We ran AMSET without the carriers' screening of phonons (r²SCAN's bands fitted to HSE06's, with spin-orbit coupling) on AlCd<sub>2</sub>AgSe<sub>4</sub> (No. 121) and found that its n-type carrier mobility at 600 K computed with AMSET is 119 cm² V⁻¹ s⁻¹, its maximum n-type power factor at 600 K (AMSET) is 4.0 μW/(cm K²), its S (AMSET, n<sub>e</sub> = 10¹⁹ cm⁻³, T = 600 K) is -163 μV/K, its peak dimensionless figure of merit for electron carriers at 600 K with an assumed phonon thermal conductivity κ<sub>ph</sub> is 0.20, its AMSET-calculated n-type mobility at 600 K along the axis with the second-highest mobility is 116 cm² V⁻¹ s⁻¹ and its polar optical phonon scattering rate of electrons in the pure crystal at 600 K is 86.9 per ps.
When β-lithium gallate is calculated with AMSET without the carriers' screening of phonons (r²SCAN's bands fitted to HSE06's, with spin-orbit coupling), the n-type carrier mobility at 600 K computed with AMSET is 22 cm² V⁻¹ s⁻¹, the maximum n-type power factor at 600 K (AMSET) is 1.9 μW/(cm K²), the S (AMSET, n<sub>e</sub> = 10¹⁹ cm⁻³, T = 600 K) is -241 μV/K, the peak dimensionless figure of merit for electron carriers at 600 K with an assumed phonon thermal conductivity κ<sub>ph</sub> is 0.10, the AMSET-calculated n-type mobility at 600 K along the axis with the second-highest mobility is 22 cm² V⁻¹ s⁻¹ and the polar optical phonon scattering rate of electrons in the pure crystal at 600 K is 164.5 per ps.
When pyrite-type CdSe<sub>2</sub> is calculated with AMSET without the carriers' screening of phonons (r²SCAN's bands fitted to HSE06's, with spin-orbit coupling), the n-type carrier mobility at 600 K computed with AMSET is 13 cm² V⁻¹ s⁻¹, the maximum n-type power factor at 600 K (AMSET) is 17.7 μW/(cm K²), the S (AMSET, n<sub>e</sub> = 10¹⁹ cm⁻³, T = 600 K) is -462 μV/K, the peak dimensionless figure of merit for electron carriers at 600 K with an assumed phonon thermal conductivity κ<sub>ph</sub> is 0.69, the AMSET-calculated n-type mobility at 600 K along the axis with the second-highest mobility is 13 cm² V⁻¹ s⁻¹ and the polar optical phonon scattering rate of electrons in the pure crystal at 600 K is 191.7 per ps.
We ran AMSET without the carriers' screening of phonons (r²SCAN's bands fitted to HSE06's, with spin-orbit coupling) on BiInS3 (P21/m) and found that its n-type carrier mobility at 600 K computed with AMSET is 18 cm² V⁻¹ s⁻¹, its maximum n-type power factor at 600 K (AMSET) is 3.1 μW/(cm K²), its S (AMSET, n<sub>e</sub> = 10¹⁹ cm⁻³, T = 600 K) is -284 μV/K, its peak dimensionless figure of merit for electron carriers at 600 K with an assumed phonon thermal conductivity κ<sub>ph</sub> is 0.17, its AMSET-calculated n-type mobility at 600 K along the axis with the second-highest mobility is 15 cm² V⁻¹ s⁻¹ and its polar optical phonon scattering rate of electrons in the pure crystal at 600 K is 195.1 per ps.
We ran AMSET without the carriers' screening of phonons (r²SCAN's bands fitted to HSE06's, with spin-orbit coupling) on LaHfSbO6 (P312) and found that its n-type carrier mobility at 600 K computed with AMSET is 8 cm² V⁻¹ s⁻¹, its maximum n-type power factor at 600 K (AMSET) is 1.4 μW/(cm K²), its S (AMSET, n<sub>e</sub> = 10¹⁹ cm⁻³, T = 600 K) is -273 μV/K, its peak dimensionless figure of merit for electron carriers at 600 K with an assumed phonon thermal conductivity κ<sub>ph</sub> is 0.08, its AMSET-calculated n-type mobility at 600 K along the axis with the second-highest mobility is 9 cm² V⁻¹ s⁻¹ and its polar optical phonon scattering rate of electrons in the pure crystal at 600 K is 365.9 per ps.
When Bi4Te3S3 (R3m) is calculated with AMSET without the carriers' screening of phonons (r²SCAN's bands fitted to HSE06's, with spin-orbit coupling), the n-type carrier mobility at 600 K computed with AMSET is 22 cm² V⁻¹ s⁻¹, the maximum n-type power factor at 600 K (AMSET) is 2.3 μW/(cm K²), the S (AMSET, n<sub>e</sub> = 10¹⁹ cm⁻³, T = 600 K) is -39 μV/K, the peak dimensionless figure of merit for electron carriers at 600 K with an assumed phonon thermal conductivity κ<sub>ph</sub> is 0.10, the AMSET-calculated n-type mobility at 600 K along the axis with the second-highest mobility is 31 cm² V⁻¹ s⁻¹ and the polar optical phonon scattering rate of electrons in the pure crystal at 600 K is 156.5 per ps.
We ran AMSET without the carriers' screening of phonons (r²SCAN's bands fitted to HSE06's, with spin-orbit coupling) on Hg<sub>2</sub>MgTe<sub>3</sub> (No. 9) and found that its n-type carrier mobility at 600 K computed with AMSET is 230 cm² V⁻¹ s⁻¹, its maximum n-type power factor at 600 K (AMSET) is 3.4 μW/(cm K²), its S (AMSET, n<sub>e</sub> = 10¹⁹ cm⁻³, T = 600 K) is -110 μV/K, its peak dimensionless figure of merit for electron carriers at 600 K with an assumed phonon thermal conductivity κ<sub>ph</sub> is 0.17, its AMSET-calculated n-type mobility at 600 K along the axis with the second-highest mobility is 229 cm² V⁻¹ s⁻¹ and its polar optical phonon scattering rate of electrons in the pure crystal at 600 K is 76.4 per ps.
When ordered SnSe<sub>0.5</sub>S<sub>0.5</sub> (No. 26) (temperature: 600, bands: hse06, carriers: electrons, doping: 19) is calculated with AMSET without the carriers' screening of phonons (r²SCAN's bands fitted to HSE06's, with spin-orbit coupling), the n-type carrier mobility at 600 K computed with AMSET is 77 cm² V⁻¹ s⁻¹, the AMSET-calculated n-type mobility at 600 K along the axis with the second-highest mobility is 90 cm² V⁻¹ s⁻¹, the relative contribution of polar optical phonons to electron scattering in the pure crystal at 600 K is 97 %, the polar optical phonon scattering rate of electrons in the pure crystal at 600 K is 82.0 per ps, the electron mobility at n = 10¹⁹ cm⁻³ and 600 K (AMSET) is 69 cm² V⁻¹ s⁻¹ and the electrical conductivity at an electron concentration of 10¹⁹ cm⁻³ and 600 K (AMSET) is 110 S/cm.